DFT results

Formula; Symmetry; Case; Theory; Length of the most stretched Ta–Ta bond at 6% compressive strain [angstrom]; Length of the most stretched Ta–Ta bond at 6.2% compressive strain [angstrom]; Length of the most stretched Ta–Ta bond at 6.5% compressive strain [angstrom]; Length of the most stretched Ta–Ta bond at 7% compressive strain [angstrom]; Length of the most stretched Ta–Ta bond at 8% compressive strain [angstrom]; Length of the most stretched Ta–Ta bond at 10% compressive strain [angstrom]
tantalum; Im-3m, #229; under uniaxial compression along [100], all other stress components relaxed; r2SCAN; 3.392; 3.397; 3.403; 3.414; 3.433; 3.471